tetragonal KLaO4Ru (I4mm, tetragonal) (biaxially strained by +3% in the (001) plane) was studied in SevenNet-0 (machine-learned potential), where its strain-induced change in total energy equals 10.24 meV atom⁻¹ and its direction-averaged in-plane stress σip (positive for tension) equals 3.562 GPa. K2PdCl4 (P4/mmm) (+1.2% biaxial strain in the (100) plane) was studied in r2SCAN meta-GGA, where its strain-induced change in total energy equals 0.497 meV atom⁻¹ and its direction-averaged in-plane stress σip (positive for tension) equals 0.387 GPa. beta-SnTe (biaxially strained by -3% in the (001) plane) was studied in DFT (PBE), where its strain-induced change in total energy equals 23.82 meV atom⁻¹ and its direction-averaged in-plane stress σip (positive for tension) equals -4.286 GPa. Ba2TiPbO6 (Amm2) (+2.25% shear strain between [001] and [010]) was studied in MACE-MPA-0 (machine-learned potential), where its strain-induced change in total energy equals 0.821 meV atom⁻¹ and its shear stress equals 0.765 GPa. Ge3Si3N8 (C2) (+1% uniaxial strain along [100], other dimensions held) was studied in DFT (PBE), where its strain-induced change in total energy equals 1.293 meV atom⁻¹ and its σ (uniaxial, tension positive) equals 4.121 GPa. monoclinic ordered In0.125Ga0.5Al0.375N (Cm, monoclinic) (uniaxial [001] strain of +2%) was studied in SevenNet-0 (machine-learned potential), where its strain-induced change in total energy equals 3.497 meV atom⁻¹ and its σ (uniaxial, tension positive) equals 4.791 GPa. tetragonal ordered Cd0.2Mg0.8O (I-4m2, tetragonal) (biaxially strained by -1.6% in the (001) plane) was studied in PET-OMat-S (machine-learned potential), where its strain-induced change in total energy equals 2.188 meV atom⁻¹ and its direction-averaged in-plane stress σip (positive for tension) equals -1.747 GPa. Within PET-OMat-S (machine-learned potential), cubic MnN2O6 (Pa-3, cubic) (+2% [111] uniaxial strain, lateral dimensions fixed) is found to have a strain-induced change in total energy of 0.916 meV atom⁻¹ and a σ (uniaxial, tension positive) of 1.100 GPa.